Computed values

InGa4AlN6 (P3, #143), uniaxial [0001] strain of -1% | HSE06 | computed lowest direct bandgap: 3.052 eV | optical transition energy (median): 8.972 eV